Simulation summary

4H-silicon carbide, niobium atom occupying a silicon lattice site (NbSi), 4H polytype, charge 0, spin 1/2, on the quasi-cubic site of Si, about C1 symmetry, nucleus: C with 3 Si at 1.86 to 1.87 Å and 1 Nb at 2.12 Å, 2.12 Å from the atom with the most spin
functional: PBEsol on HSE06 geometries
remark: not fully relaxed
isotropic ¹³C hyperfine coupling constant: -11.4 MHz
¹³C anisotropic hyperfine parameter b (A∥ = a + 2b): 1.18 MHz
atomic spin population (Voronoi partitioning): 0.031 electrons